{"compound": "CuGaI2Br2", "space_group": "C2/m", "method": "PBE+D3(BJ)", "remark": "doubtful: the cell and its end members may not have kept one structure", "energy of mixing from CuGaBr4 and CuGaI4 in the C2/m structure [meV/atom]": 2.767}